Computed values

Formula	Symmetry	System	Method	Remark	Result
monoclinic HfO2	P2_1/c, no. 14	complex of the hydrogen interstitial and a tin dopant on a hafnium site (H_i–Sn_Hf), net spin 1 μB at charge 0 and 0 μB at charge -1, in a metastable form at charge -1	HISS	one charge is never the lowest (negative U); the host also self-traps holes; such values missed their lab check	E_em^vert (h⁺ capture, initial q = -1) 3.41 eV; E_abs for hole photoemission to the valence band from q = 0 (vertical) 6.01 eV
alpha-Al2O3	R-3c	interstitial Fe, net spin 3 μB at charge +1 and 2 μB at charge 0	r2SCAN	such energies were too low in their lab check	vertical luminescence energy for conduction-band electron capture, initial defect charge +1 0.31 eV; vertical defect-to-conduction-band transition energy, initial charge 0 2.71 eV; E_em^vert (h⁺ capture, initial q = 0) 4.44 eV; E_abs for hole photoemission to the valence band from q = +1 (vertical) 6.84 eV
monoclinic Ga2O3	-	complex of an oxygen monovacancy and a carbon dopant on an oxygen site (VO–CO), on the O site with 4 Ga neighbours at a mean 2.01 Å and the O site with 3 Ga neighbours at a mean 1.87 Å, net spin 1 μB at charge -1 and 0 μB at charge -2, in a metastable form at charge -1	HSE06	one charge is never the lowest (negative U); the host also self-traps holes; such energies were too low in their lab check	E_em^vert (h⁺ capture, initial q = -2) 2.03 eV
MgO	-	rhodium dopant on a magnesium site (RhMg), net spin 1 μB at charge +2 and 0 μB at charge +1	HISS	such values missed their lab check	vertical luminescence energy for conduction-band electron capture, initial defect charge +2 5.64 eV; E_abs for hole photoemission to the valence band from q = +2 (vertical) 2.18 eV
ordered Hf0.5Zr0.5O2	Pc, no. 7	complex of an oxygen monovacancy and a lanthanum dopant on a zirconium site (VO–LaZr), on the O site with 1 Hf + 2 Zr neighbours at a mean 2.11 Å, net spin 1 μB at charge -2 and 0 μB at charge -3	HSE06	one charge is never the lowest (negative U); the host also self-traps holes; such energies were too low in their lab check	E_em^vert (h⁺ capture, initial q = -3) 4.37 eV